| Compound | Space group | Case | Functional | Calculated band gap [eV] | measured |
|---|---|---|---|---|---|
| KCuCl3 | Pm-3m | at the lattice parameters of KCdCl3 | LAK | 0.0 | - |
| HfTiO4 | P-421m | -1% uniaxial deformation along [100] | B3LYP | 4.0 | HfTiO4 (orthorhombic, Pbcn): optical gap = 3.42 eV (nanostructure, nanocrystalline sputtered film, allowed indirect transition, optical transmission) |